{"formula": "tungsten carbide W4C3", "sg": "R-3m, no. 166", "xc": "r2SCAN+rVV10", "formation energy [eV/atom]": 0.16}
{"formula": "intermetallic Co2Cu2Ag3Al", "sg": "P4mm, no. 99", "xc": "MACE-MPA-0 (machine-learned potential)", "formation energy [eV/atom]": 0.11}
{"formula": "InGa3Al4N2P6", "sg": "Cm, no. 8", "xc": "MACE-MPA-0 (machine-learned potential)", "formation energy [eV/atom]": -0.34}
{"formula": "Mo2Si3C5", "sg": "Imm2, no. 44", "xc": "PBEsol", "formation energy [eV/atom]": 0.32}
{"formula": "Sc5HfN6", "sg": "C2/m", "xc": "r²SCAN", "formation energy [eV/atom]": -2.21}
{"formula": "Ta2Ni5", "sg": "Ibam", "xc": "HSE06", "remark": "doubtful: it includes the strain energy of another functional's geometry", "formation energy [eV/atom]": -0.18}
{"formula": "intermetallic Ti2Pd3", "sg": "Cmcm, no. 63", "xc": "r²SCAN", "formation energy [eV/atom]": -0.63}
{"formula": "HgIn2PbI2Cl2", "sg": "Cm, no. 8", "xc": "r²SCAN", "formation energy [eV/atom]": -0.81}